Computed values

With transition-state theory on rev-vdW-DF2//r2SCAN+rVV10, we obtain for C6H6 adsorbed on a-HfO2 (6.7 OH/nm²) (1.19 nm² surface unit cell, gas-phase pressure of 10 Pa) (remark: not checked against measurements; one patch of a glass that a learned potential made) a log10(θ) at adsorption-desorption equilibrium for the intact molecule, 250 °C, reactions ignored of -6.1.
With r2SCAN+rVV10, we obtain for SiH3(NMe2) adsorbed on Si0.5Ge0.5(100), with OH on each dimer's Si and H on its Ge, on alternate sides of the row (non-dissociative adsorption, θ = 0.82 nm⁻²) (remark: not checked against measurements; one random arrangement of the alloy) a binding energy to the surface (negative if bound) of -0.69 eV.
Calculations on an adlayer of atomic I on Si-terminated Mo5Si3(110) (1.01 nm² cell) with r2SCAN+rVV10//rev-vdW-DF2 (remark: not checked against measurements) yield an average formation energy per adsorbed species at 1.0 per square nanometre, relative to I2 in the gas phase of -2.10 eV, an average formation energy per adsorbed species at 2.0 per square nanometre, relative to I2 in the gas phase of -2.07 eV, an average formation energy per adsorbed species at 3.0 per square nanometre, relative to I2 in the gas phase of -2.04 eV, an average formation energy per adsorbed species at 4.0 per square nanometre, relative to I2 in the gas phase of -1.87 eV, an average formation energy per adsorbed species at 5.0 per square nanometre, relative to I2 in the gas phase of -1.76 eV and an average formation energy per adsorbed species at 6.0 per square nanometre, relative to I2 in the gas phase of -1.68 eV.
Calculations on the reaction 3 Ir(C2H4)2Cp(g) + 5 SiH4(g) → Ir3Si5(s) + 3 CpH(g) + 6 C2H4(g) + 17/2 H2(g) with optB88-vdW//rev-vdW-DF2 (remark: this method missed its lab check, putting depositions too far uphill) yield a reaction energy (electronic) of -5.61 eV, a ΔG at 200 °C with each gas at 1 bar of -11.88 eV, a ΔG at 300 °C with each gas at 1 bar of -13.10 eV and a ΔG at 400 °C with each gas at 1 bar of -14.33 eV.
Calculations on H_i near the a-Al2O3/a-InGa3Zn2O8 interface (5.5 Å from interface 2 in a-InGa3Zn2O8, bonded to 1 O for q = +1 and to 2 Ga for q = -1) with TASK (remark: one site in one model; one charge is only metastable; the glass itself may hold the carrier; the same calculation in HSE06 missed its lab check) yield a (+1/-1) charge transition level above the a-InGa3Zn2O8 VBM of 2.76 eV.
With r2SCAN-D4//PBE0-D3(BJ), we obtain for the gas-phase reaction Zr(NMe2)3(OiPr) → Zr(NMe2)2(OiPr) + NMe2 (remark: not checked against measurements) a bond dissociation enthalpy (BDE) at 298 K of 340.2 kJ/mol.
Calculations on LaErO3 in its perovskite form (relaxed to zero stress, Pnma symmetry, referred to the pseudocubic cell with a ≤ b ≤ c) with r2SCAN+rVV10 (remark: not checked against measurements) yield a mean metal–anion–metal bridging angle between octahedra of 140.7 ° and a maximum angular distortion of the unit cell from 90° of 1.9 °.
Calculations on the gas-phase silylation Cu(acac)2 + Si2H6 → Cu(SiH3)(acac) + SiH3OC(CH3)(CHC(CH3)(O)) (acac: acetylacetonate) with ωB97X-D3(BJ) yield a ΔSr(T = 298 K, P = 1 bar) of 41.8 J/(mol K) and a ZPE correction to ΔH_rxn of 2.7 kJ/mol.
With r2SCAN on r2SCAN+rVV10 geometries, we obtain for an Al atom (bonded to 4 O of the surface) of the adsorbed product of the step O-H* + (O)2AlCl* → (O)3Al* + HCl (earlier: AlCl3 monomer binds at O-H and loses Cl as HCl, then the grafted group loses Cl as HCl to another O-H) on a-SiO2 (4.1 OH/nm²) (coverage 0.69 × 10¹⁴ cm⁻²) (remark: one small patch, and a learned potential made the glass; the surface is metastable, as it has a lower form; the product may have lower forms) a Bader effective charge of aluminum in the ground state of 2.48 e, a Q_Bader of Al (final state, incl. core-hole charge) of 2.92 e and a number of electrons gained by the adsorbate on core-hole formation from Bader analysis, which overestimates the charge transfer of 0.56.
With optB88-vdW//rev-vdW-DF2, we obtain for the reaction Ti(CH3CH(CH3)O)3N* → Ti(CH3CH(CH3)O)3* + N* on N/Ti-terminated TiN(100) (remark: this method puts whole depositions too far uphill) a ΔrE for separately adsorbed species of 2.52 eV.
Calculations on Si-N acid hydrolysis in SiH2(NH2)-NHSiH3 (cluster model of H-rich nitride or polysilazane, etchant: H3O⁺, solvent: water) (extra explicit waters: 3, etchant: 1 M, mechanism: associative) with ωB97M-V/SMD//B3LYP-D4 (remark: this method missed its lab check; the change with temperature is unreliable; probably overstates the barrier, as another protonated group would leave first; rough, as its top isn't a saddle; ωB97M-V's Si-N barriers are far below those from measured etch rates) yield an effective activation Gibbs energy at 80 °C (maximum rise above the lowest preceding minimum, reactants included) of 22.6 kJ/mol, a log10 of the reaction rate per bond in 1/s from the Eyring equation at 80 °C with 1 M etchant of 9.5, an effective activation Gibbs energy at 160 °C (maximum rise above the lowest preceding minimum, reactants included) of 29.2 kJ/mol and a log10 of the reaction rate per bond in 1/s from the Eyring equation at 160 °C with 1 M etchant of 9.4.
Calculations on the reaction Hf(NMe2)4 → C8H23HfN4* + H* (by C-H scission; Hf(NMe2)4 = tetrakis(dimethylamido)hafnium) at a full inhibitor layer of butyl(dimethylamino)dimethylsilane (bound by SiMe2(nBu)(NMe2) → SiC8H20N* + ½ H2; 2.0 per nm²) on clean W(110) (1.48 nm² surface unit cell, gas-phase pressure of 10 Pa) with transition-state theory on rev-vdW-DF2//r2SCAN+rVV10 (remark: not checked against measurements; an unconfirmed saddle; the inhibitors move aside, over an unknown barrier; with estimated vibrations) yield an activation energy for reaction out of the adsorbed state from the Arrhenius equation at 250 °C of 1.41 eV, a log10 of the surface reaction rate constant relative to the adsorbed state, k in s⁻¹, T = 250 °C of -5.1, a log10(k_−1/s⁻¹) for the reverse step at 250 °C of 7.7 and a log10 of the reaction probability per surface collision at 250 °C of -17.4.
Calculations on a random distribution of interstitial oxygen in Ni2Al3 in P-3m1 (3.0 defects per 100 lattice sites, starting position selected by DFT screening) with LDA on PBEsol geometries (remark: the interstitials may not be on their most stable site; many interstitials left their starting site) yield a density of states at the Fermi level of 0.27 states/(eV atom).
Calculations on the reaction F* + SiMe3* → SiMe3F (ligand's removal by a reducing agent's fragment; following SiMe3F → SiMe3* + F*; the grafted Si is bonded to three Mo of the surface) on clean Mo(110) (A = 1.12 nm² per surface cell) with rev-vdW-DF2//r2SCAN+rVV10 (remark: not checked against measurements) yield an activation barrier of 1.27 eV, a reverse activation energy from the adsorbed products of 0.68 eV and a ΔE‡_overall, largest rise from any state to a subsequent one, desorption step included of 1.27 eV.
With PBE0-D3(BJ)//ωB97X-D3(BJ), we obtain for the gas-phase ion-pair formation e⁻ + SiHFBr → SiHBr⁺ + F⁻ + e⁻ (remark: not checked against measurements) a thermochemical onset at 0 K of 10.74 eV.
Calculations on an O atom (neighbours Zn at 1.96 Å (which has 4 O), In at 2.07 Å (5 O), In at 2.12 Å (5 O); 2.57 Å from the defect) at interstitial H (charge -1; as H on metal; nearest metals Zn at 1.7 Å, In at 1.8 Å, Zn at 2.7 Å, Zn at 2.8 Å and Zn at 2.8 Å) in amorphous In-Zn oxide (In:Zn = 1:1) with HSE06 ΔSCF on r2SCAN geometries (remark: not checked against measurements; a learned potential made the glass; usually not the lowest form at this charge; without the cell's charged background, about 0.2 eV higher per unit of positive charge) yield an O 1s BE shift vs. mean O BE of the defect-free film of -0.18 eV.
Calculations on an O atom (neighbours Ga at 1.85 Å (which has 4 O), Ga at 1.96 Å (4 O), In at 2.17 Å (6 O); 2.79 Å from the defect) at an O vacancy (charge +1; the missing O was bonded to 1 Ga and 2 Zn; nearest metals Ga at 1.5 Å, Zn at 2.0 Å, Zn at 2.0 Å, Ga at 2.9 Å and Ga at 3.0 Å) in a-InGaZnO4 cooled at a rate of 3 × 10¹² K/s with LAK on r2SCAN geometries (remark: a learned potential made the glass; this form is never the stable one in HSE06) yield a s-projected atomic spin population (PAW sphere) of 0.004 electrons and a spin-up minus spin-down p occupancy of the atom's PAW sphere of 0.052 electrons.
With r2SCAN+rVV10, we obtain for single Rh atom on freestanding pristine monolayer 1H-WS2 (at the highest point of the minimum-energy path through the sheet) a distance of the atom from the monolayer mid-plane of 0.53 Å, a QTAIM charge of Rh of 0.04 e, a Rh magnetic moment (Hirshfeld) of 0.32 μ_B, a N↑ − N↓ of 1 μ_B, a distance of closest approach between Rh and S atoms of 2.28 Å and a distance of closest approach between Rh and W atoms of 2.41 Å.
With PBE0-D3(BJ), we obtain for gaseous PHCl2 a P-H bond distance, center to ligand of 1.421 Å, a P-Cl bond distance, center to ligand of 2.052 Å, a central P atomic charge from intrinsic atomic orbitals of 0.51 e and a net atomic charge of the central phosphorus atom by Bader partitioning of 1.64 e.
With TASK on r2SCAN geometries, we obtain for InP:Be (F-43m, N_Be = 6.1×10²⁰ cm⁻³, 3.12% of In sites) (ordered neutral dopants, r2SCAN+rVV10 lattice parameters of the pristine host, spin-orbit coupling neglected) (remark: the same calculation in HSE06 missed its lab check) a blue shift of the absorption edge of 0.321 eV, an optical (conductivity) effective mass of holes of 0.511 mₑ and an unscreened plasma frequency of 1.29 eV.
With PBE0-D3(BJ)//ωB97X-D3(BJ), we obtain for gaseous TaMeCl2 (name: dichloro(methyl)tantalum) (remark: not checked against measurements; a ground state's spin is unsure) a vertical IE of 7.48 eV, an ionization energy (adiabatic) of 7.10 eV, a vertical EA of 0.87 eV, an adiabatic EA of 0.97 eV and an anion vertical electron detachment energy (VEDE) of 1.18 eV.
Calculations on an H atom (neighbours Ga at 1.63 Å (which has 3 O), Zn at 1.71 Å (3 O); nearest O at 2.50 and 2.77 Å; H at 2.27 Å) at an O vacancy holding two H (charge 0; as two H on metals; the missing O was bonded to 2 Ga and 1 Zn; nearest metals Ga at 1.9 Å, Ga at 2.0 Å, Zn at 2.2 Å, Ga at 3.1 Å and Ga at 3.2 Å) in amorphous In-Ga-Zn oxide (In:Ga:Zn = 1:3:2) with HSE06 on r2SCAN geometries (remark: such values missed their lab check, which had only other elements; a learned potential made the glass) yield a ²H quadrupolar coupling constant (C_Q) of 0.097 MHz and a quadrupolar asymmetry parameter ηQ of 0.10.
Calculations on a substitutional indium impurity complexed with iron in an interstitial position (In_Si–Fe_i) in Si (elemental silicon) (charge 0, spin 3/2, about C2v symmetry, nucleus: Fe with 9 Si at 2.42 to 2.81 Å and 1 In at 2.74 Å, part of the defect and with the most spin) with PBEsol on HSE06 geometries yield a spin-up minus spin-down electron count in the atom's Voronoi cell of 2.179 electrons.
With r2SCAN+rVV10, we obtain for the reaction Si-O + H2 → Si-H + H-O of one molecule with one Si-O bond in OSG (SiCOH) with one methyl group per three Si atoms (modeled as Si30C10O55H30) (for one 1.63 Å Si–O bond chosen for its low-energy transition state, attacked Si coordinated by 4 O, leaving O by 2 Si, Si–O–Si angle 126°) (remark: this method missed its lab check on reaction energies; the glass is a bond-switching model) a product-state energy with the free molecule plus empty glass as the zero of energy (negative = more stable) of 0.96 eV.
Calculations on charge-compensated Er-doped tetragonal ZrO2 (P42/nmc) with Er on 18.8% of cation sites and vacancies on 4.69% of O sites (0 GPa, Zr26Er6O61 quasirandom supercell, single configuration) with HSE (remark: not checked against measurements; the tetragonal cell is distorted, and is tetragonal only on average; nearer to cubic than to tetragonal; 4f levels left out) yield a calculated bandgap (counting any defect levels) of 5.43 eV.
Calculations on the gas-phase EI fragmentation pathway C2F5CN + e⁻ → [CF2CN]⁺ + CF3 + 2e⁻ (parent molecule: pentafluoropropionitrile) with ωB97M-V//ωB97X-D3(BJ) yield a thermochemical onset at 0 K of 13.18 eV.
With rev-vdW-DF2, we obtain for the sublimation 1/3 Al3(OMe)3Cl6(s) → AlCCl2H3O(g) (molecular crystal, space group P21/c, Z = 4 in the primitive cell) (remark: this method missed its lab check on differences between like compounds; this functional's sublimation energies depend on the pseudopotentials) an electronic energy change on sublimation (no vibrational terms) of 195.5 kJ/mol and an enthalpy change on sublimation at 298 K of 189.1 kJ/mol.
With r2SCAN+rVV10, we obtain for CoCp(CO)2 adsorbed on β-Si3N4(0001) with 6.0 F and 6.0 NH per nm² (coverage 0.67 per nm², intact) (remark: not checked against measurements) a binding energy to the surface (negative if bound) of -0.66 eV.
Calculations on the reaction Rh(CH2CHCHCH2)(Cp)* + O* → Rh(cyclo[CCHCHCHCH])(CH2CHCHCH2)* + OH* on Rh(111) with harmonic transition-state theory on optB88-vdW//rev-vdW-DF2 (remark: the same calculation in rev-vdW-DF2 missed its lab check on barriers) yield a log10(kf/s⁻¹) at 200 °C, per site at unit coverages of 0.6, a log10(kf/s⁻¹) at 300 °C, per site at unit coverages of 2.8, a log10(kf/s⁻¹) at 400 °C, per site at unit coverages of 4.3 and a base-10 logarithm of the per-site reverse rate constant in s⁻¹ at 300 °C and unit coverages of -1.6.
With RPBE//rev-vdW-DF2, we obtain for Ir(CH2CHCH2)3* on Ir(111) (remark: the same calculation in rev-vdW-DF2 missed its lab check) a ΔE_ads (negative for stable adsorption) of 0.17 eV and an E_f [reference phases: Ir(s), CH4(g), H2(g)] of 11.92 eV.
With PBE0-D3(BJ)//ωB97X-D3(BJ), we obtain for the gas-phase dissociative ionization e⁻ + GaMe3(PMe3) → GaMe3 + PMe3⁺ + 2 e⁻ (remark: not checked against measurements) a thermochemical onset at 0 K of 8.40 eV.
Calculations on hydrogen in an interstitial position (H_i) in C-type dysprosium(III) oxide with HSE (remark: this charge state isn't settled) yield a shortest H–O bond length, q = +1 of 0.99 Å and a shortest H–Dy bond length, q = -1 of 2.29 Å.